DFT results

formula	space group	system	theory	remark	result
amorphous InGaZnO4	-	O atom (bonded to 3 Ga; 2.61 Å from the defect) at an O vacancy holding two H (charge +2; as one H on metal and a hydroxyl; the missing O was bonded to 1 In and 2 Ga; nearest metals Ga at 1.9 Å, Ga at 2.1 Å, In at 2.3 Å, Zn at 2.9 Å and Zn at 3.1 Å)	DFT-r2SCAN	such values missed their lab check; a learned potential made the glass; includes a lasting rearrangement of the glass	¹⁷O quadrupole coupling constant (C_Q) 5.59 MHz; asymmetry parameter η of the electric field gradient tensor 0.30
gaseous CoCl2(py)	-	name: dichloro(pyridine)cobalt	binary-encounter-Bethe (BEB) theory on Hartree-Fock orbitals with an ωB97M-V threshold	not checked against measurements; its ionization threshold is unsure; Hartree-Fock's electronic state may differ from DFT's	maximum total electron-impact ionization cross section 19.9 Å²; electron kinetic energy at the ionisation cross-section peak (E_peak) 78 eV
hydroxylated α-Al2O3(0001), with 15.3 bridging OH per nm²	-	band of the Mo-F stretch of F bonded to Mo (2 modes per cell) at the reacting site before the step O-MoF5* + H2O → O-MoF4(OH)* + HF (earlier: MoF6 binds at O-H and loses F as HF), 1.4 nm² cell	DFT-PBEsol	not checked against measurements; rough, from few k-points	IR intensity per cell summed over both in-plane directions 290 km/mol
bare TiN(100) surface	-	bis(ethylcyclopentadienyl)ruthenium adsorbed on a full inhibitor layer of trimethoxy(phenyl)silane (bound by SiPh(OMe)3 → SiC8H11O2* + CH3O*; 1.1 per nm²), less one molecule per cell,, 1.78 nm² supercell	transition-state theory on rev-vdW-DF2//r2SCAN+rVV10	not checked against measurements; with estimated vibrations	Arrhenius activation energy of molecular desorption at 250 °C 0.96 eV; log10 k_des (k_des in s⁻¹) for desorption of the intact molecule at 150 °C 6.7; log10 k_des (k_des in s⁻¹) for desorption of the intact molecule at 250 °C 9.0; log10 k_des (k_des in s⁻¹) for desorption of the intact molecule at 350 °C 10.4
Zn on the Ni site at the (110) twin boundary in MnP-type NiSi	-	Ni substitutional site, 2.7 Å off the boundary plane, 1 solute/0.68 nm²	DFT-r2SCAN	not checked against measurements	bulk-to-segregation-site energy difference for the solute, substitutional in bulk NiSi as reference (negative = exothermic segregation) -0.13 eV
gaseous NbCl4(NCO)⁻	-	doublet, anion of: tetrachloro(isocyanato)niobium	ωB97X-D3(BJ)	-	zero-point vibrational energy 0.488 eV; min. harmonic vib. freq. 19 cm^-1; maximum harmonic wavenumber ν̃_max 2337 cm^-1
Co(PF3)2 adsorbed on Co(0001)	-	-	r2SCAN+rVV10//rev-vdW-DF2	the same calculation in rev-vdW-DF2 missed its lab check; a bond is so stretched that an adsorbate may be little more than its pieces; a ligand is bound by another atom than usual	formation energy referenced to solid Co and gas-phase HF, PH3 and H2 -5.15 eV
hydroxylated monoclinic ZrO2(-111), with 4.5 bridging OH per nm²	-	reaction O-H* + MoOCl4 → O-MoOCl3* + HCl, 1.33 nm² cell	r2SCAN+rVV10	-	dTS(H–Cl) of the bond formed in the reaction 1.74 angstrom; dTS(Mo–O) of the bond formed in the reaction 2.01 angstrom; dTS(O–H) of the bond cleaved in the reaction 1.05 angstrom; dTS(Mo–Cl) of the bond cleaved in the reaction 3.10 angstrom; lower bound on the imaginary frequency along the reaction coordinate at the transition state 135 cm^-1; ΔE_ZPE of the transition state with respect to the isolated reactants -0.05 eV
InAl7N8	Cm	germanium on the indium site (Ge_In), atomically ordered alloy	r2SCAN with HSE06 band edges	this method missed its lab check	q_max (stable charge states) 1 e; lowest charge state that is stable 0.00 e
parallel bilayer of SnSe2 on ZrSe2 midway between AbC AbC and AbC BcA stacking	-	atomic planes listed from the bottom, A/B/C for anions, layers strained to share one in-plane unit cell	rev-vdW-DF2	not checked against measurements; sensitive to the choice of valence shells	stacking energy relative to AbC AbC 27.11 meV per unit cell; interlayer spacing d (between the facing atomic planes) 3.121 angstrom
gaseous InCl3(thf)	-	name: trichloro(tetrahydrofuran)indium	ωB97M-V without VV10//ωB97X-D3(BJ)	-	net dipole moment 6.31 D
gaseous TaF4(NCO)⁻	-	doublet, anion of: tetrafluoro(isocyanato)tantalum	ωB97X-D3(BJ)	-	highest fluorine atomic spin population (Hirshfeld) 0.05; Hirshfeld spin population on the isocyanato ligand 0.10